{"compound": "rutile TiO2", "system": "vacancy on the oxygen sublattice, charge 0, spin 1, about C1 symmetry, nucleus: O with 3 Ti at 1.88 to 2.03 Å, 2.03 Å from the atom with the most spin", "method": "HSE06", "¹⁷O isotropic hyperfine coupling constant [MHz]": 3.01, "anisotropic ¹⁷O hyperfine coupling constant b (A∥ = a + 2b) [MHz]": -1.35, "integrated spin magnetization in the atom's Voronoi volume [electrons]": 0.014, "atomic s spin population ρs (PAW sphere) [electrons]": -0.001, "spin-up minus spin-down p occupation in the atom's PAW sphere [electrons]": -0.008}
{"compound": "alpha-Al2O3", "space_group": "R-3c", "system": "copper substituting for aluminum, charge +1, spin 1/2, about C1 symmetry, nucleus: O with 1 Cu at 1.89 Å and 3 Al at 1.90 to 2.03 Å, 1.89 Å from the atom with the most spin", "method": "HSE06", "¹⁷O isotropic hyperfine coupling constant [MHz]": -4.13, "anisotropic ¹⁷O hyperfine coupling constant b (A∥ = a + 2b) [MHz]": 7.04, "CQ(¹⁷O) [MHz]": -8.26, "quadrupolar asymmetry parameter ηQ": 0.40, "integrated spin magnetization in the atom's Voronoi volume [electrons]": -0.047, "spin-up minus spin-down p occupation in the atom's PAW sphere [electrons]": -0.039}
{"compound": "alpha-quartz SiO2", "space_group": "P3221", "system": "technetium substituting for silicon, charge +2, spin 1/2, about C2 symmetry, nucleus: O with 2 Si at 1.58 to 1.63 Å, 4.1 Å from the atom with the most spin, mean of 2 alike", "method": "r2SCAN on HSE06 geometries", "remark": "in a test radical the isotropic part was over 25% off the all-electron value", "¹⁷O isotropic hyperfine coupling constant [MHz]": -1.17, "anisotropic ¹⁷O hyperfine coupling constant b (A∥ = a + 2b) [MHz]": -0.98}
{"compound": "baddeleyite-type HfO2", "system": "nitrogen–aluminum complex (N_O–Al_Hf), charge +1, spin 1/2, on the O site with 3 Hf at a mean 2.08 Å, about C1 symmetry, nucleus: O with 3 Hf at 2.06 to 2.11 Å, 2.62 Å from the atom with the most spin", "method": "r2SCAN on HSE06 geometries", "remark": "this charge is never the stable one; in a test radical the isotropic part was over 25% off the all-electron value", "¹⁷O isotropic hyperfine coupling constant [MHz]": -7.35, "anisotropic ¹⁷O hyperfine coupling constant b (A∥ = a + 2b) [MHz]": -3.13}